Calculated properties

formula  space group  case  method  remark  result
(001) face of monoclinic HfO₂, reconstructed while bare and then modified by replacing O with 2 F at 5.7 per nm²  -  recoil ejection of HfF from the surface, 12.41 eV kick of the HfF group as a whole away from the surface along its normal, attached through 3 Hf-O and 3 Hf-F bonds, Hf 1.69 Å below the topmost atom, 1.06 nm² cell at 0 K, one trajectory, fragment = kicked atoms with any co-departing ligands, minus dropped ones  r²SCAN molecular dynamics  may be off, as the trajectory didn't conserve energy well  rise of the departing fragment (at 183.32 fs) 3.51 Å; rise of the departing fragment (at 240.32 fs) 4.01 Å; rise of the departing fragment (at 306.18 fs) 4.51 Å
reaction Pt(CH2)(CH3)2(Cp)* → Pt(CH3)2(Cp)* + CH2* on Pt(111)  -  -  rev-vdW-DF2  this method puts whole depositions too far uphill; an adsorbate's ring lies on the surface, and has nearly left its metal  reaction energy (each species adsorbed separately) -0.49 eV
hydrogenated amorphous silicon (a-Si:H) containing 10% hydrogen (H₁₂Si₁₀₈ supercell)  -  reaction Si-Si + H2S → Si-SH + H-Si of one molecule with one Si-Si bond, one typical bond, r = 2.41 Å, CN = 4 for the attacked Si and 4 for the leaving Si, all neighbors Si, leaving-atom angles to the bond 90°/107°/118°  r²SCAN+rVV10  this method missed its lab check on reaction energies; a learned potential made the glass; some cells of the glass have a lower form  free energy of reaction (each gas at 1 bar, 25 °C) 0.22 eV; free energy of reaction (each gas at 1 bar, 400 °C) 0.84 eV; free energy of reaction (each gas at 1 bar, 900 °C) 1.62 eV
zinc-blende InP  F-43m  C on P's site next to O on P's site, charge 0, Cs symmetry, local vibrational mode: the highest of 6, mainly a stretch of In-C  RPBE at r²SCAN's lattice  the structure may be metastable in r2SCAN  harmonic wavenumber (64-site cell, one k-point) 560 cm-1
Ru  P6₃/mmc  random substitution of ruthenium by nickel, 12.0 defects per 100 lattice sites  GGA-PBEsol  -  density 12.3 g/cm³; volume change from the perfect crystal with as many sites (uncertain by 0.5 points or more) -2.3 %
amorphous mixed oxide of indium, gallium and zinc in the atomic proportions 1:1:2  -  In atom (bonded to 5 O; 2.66 Å from the defect) at interstitial H (charge +1; as a hydroxyl; nearest metals Ga at 2.5 Å, In at 2.7 Å, Zn at 2.7 Å, Zn at 2.7 Å and Zn at 2.9 Å)  LAK on r²SCAN geometries  such values missed their lab check, which had only other elements; a learned potential made the glass  quadrupole coupling C_Q of ¹¹⁵In 244 MHz
bond scission in Mo(NH₂)(CO)₄* to give Mo(CO)₄* and NH₂* on a β-Mo₂N(001) slab terminated by Mo and N atoms  -  -  harmonic transition-state theory on RPBE//rev-vdW-DF2  a ligand is bound by another atom than usual  log10 of the forward rate constant in s⁻¹ (200 °C) 5.1; log10 of the forward rate constant in s⁻¹ (300 °C) 6.5; log10 of the forward rate constant in s⁻¹ (400 °C) 7.6
gas-phase silyl group transfer between SiH₂I₂ and SiH₂Cl₂ producing SiHCl₂SiHI₂ and H₂  -  -  transition-state theory with Eckart tunneling on CCSD(T)//ωB97X-D3(BJ)  not checked against measurements; its basis overbinds saddles with such heavy atoms, so the barrier is probably too low  log10 of the rate constant in cm³ molecule⁻¹ s⁻¹ (100 °C, high-pressure limit) -52.2; log10 of the rate constant in cm³ molecule⁻¹ s⁻¹ (200 °C, high-pressure limit) -44.3; log10 of the rate constant in cm³ molecule⁻¹ s⁻¹ (300 °C, high-pressure limit) -39.2; log10 of the rate constant in cm³ molecule⁻¹ s⁻¹ (400 °C, high-pressure limit) -35.5